Task: estimate the harmonic transition-state theory on r²SCAN+rVV10//rev-vdW-DF2 result for the reaction acac* + N2H4* → Hacac* + NH2NH* on Rh(111) (Hacac: acetylacetone (enol), acac: acetylacetonate) (remark: the same calculation in rev-vdW-DF2 missed its lab check on barriers; the slab's lower magnetic state isn't used).
Answer: log10(k_rev/s⁻¹) at 300 °C, per site at unit coverages 8.7